| Formula | Case | Functional | Remark | Parent-crystal ΔE vs. bulk monoclinic (P21/c) [meV per cation] |
|---|---|---|---|---|
| unsupported 8-cation-layer HfO2 (100) slab cleaved from the tetragonal P42/nmc phase | hkl in the 3.6 × 3.6 × 5.2 Å cell setting, NH-for-O substitution at 1 per 37 Å² on each face | HSE06 on r2SCAN+rVV10 geometries | not checked against measurements | 154.7 |